Calculated properties

| Compound | Functional | Interface energy [J/m^2] |
|---|---|---|
| Pt$_2$Ga$_3$ on Ge(111) | r2SCAN | 0.38 |
| YGa$_2$ on ZnO(000-1) | r2SCAN | -2.70 |
| Be on AlGaAs$_2$(110) | r2SCAN | 1.73 |
| TaAl$_3$ on ZnO(10-10) | r2SCAN | -2.28 |